{"formula": "CdZnSeTe", "sg": "Pmm2, #25", "case": "under uniaxial strain of -1% in the [010] direction", "xc": "PBE+D4", "average electron effective mass [m0]": 0.07}
{"formula": "Cs₂O", "sg": "R3̄m, #166", "case": "+3% [0001]/[11̄00] shear strain", "xc": "DFT (PBE)", "average electron effective mass [m0]": 0.39}
{"formula": "SnBa₂GeSe₄", "case": "two-dimensional (2D) nanosheet", "xc": "DFT (LDA)", "average electron effective mass [m0]": 0.27}
{"formula": "GaLiCs₂H₄F₂", "sg": "C2/m, #12", "case": "under uniaxial strain of -2% in the [001] direction", "xc": "GLLB-SC", "average electron effective mass [m0]": 0.70}
{"formula": "Zn₃CdS₄", "sg": "P3m1, #156", "case": "under uniaxial strain of +2.4% in the [11̄00] direction, other dimensions fixed", "xc": "DFT (r2SCAN)", "average electron effective mass [m0]": 0.18}
{"formula": "InScN₂", "sg": "Pmm2, #25", "case": "+1.5% biaxial strain in (001), no Poisson relaxation", "xc": "DFT (PBEsol)", "average electron effective mass [m0]": 0.18}
{"formula": "Ga₂SeS", "sg": "P6̄m2, #187", "xc": "rev-vdW-DF2", "average electron effective mass [m0]": 0.14}
{"formula": "ZrSnHf2Si2O12", "sg": "C2", "case": "-1% uniaxial strain along [010]", "xc": "DFT (LDA)", "average electron effective mass [m0]": 0.89}